DFT results

YCuZn4 (P-6m2) was studied in PBEsol, where its G-modulus equals 55 GPa and its E equals 139 GPa.
AcScO3(02-21) (R-3c, no. 167) was studied in r2SCAN, where its surface energy per unit area equals 1.44 J/m2.
Within r2SCAN+rVV10, Ta2PdSe6(20-1) (C2/m, no. 12) is found to have a surface energy per unit area of 0.19 J/m2.
Rb2Na2Sn2Sb2BrCl (P-3m1, no. 164) was studied in HSE06+D3, where its magnetic moment equals 0.00 μB/atom.
Within r2SCAN, CuAlAs4(104) (P4_1, no. 76) (remark: may be polar) is found to have a surface energy per unit area of 0.71 J/m2.
Within r2SCAN+rVV10, LiAlSe2 (P-4m2, no. 115) (temperature: 300) is found to have a largest principal value of the r2SCAN BTE lattice thermal conductivity tensor at 300 K of 28.01 W/mK, an isotopically pure average lattice thermal conductivity at 300 K (r2SCAN, BTE) of 24.64 W/mK, a four-phonon contribution to the total scattering rate of heat-carrying phonons at 300 K (BTE, r2SCAN) of 16.0 %, a thermal-conductivity-weighted median phonon mean free path at 300 K from r2SCAN BTE calculations of 68.5 nm, a lattice contribution to the thermal conductivity along a at 300 K (Boltzmann transport, r2SCAN functional) of 28.01 W/mK and a lattice thermal conductivity along the b axis at 300 K (BTE, r2SCAN) of 28.01 W/mK.
Within r2SCAN, Mn4FeGe3N8 (P-4) is found to have a cell volume per atom of 11.6 Å^3/atom.
Experimentally, GdFeO3 (Pnma) has a density of 7.531 g/cm³ (perovskite, from unit-cell volume). Within r2SCAN+U, orthorhombic GdFeO3 is found to have a theoretical density of 7.51 g/cm3 and an E_hull (compound itself excluded from the hull) of -17 meV per atom.